DFT results

At the DFT (r2SCAN) level, AuCu3-type TbTl3 (remark: 4f moments left out) shows a magnetic moment of 0.00 Bohr magnetons per atom.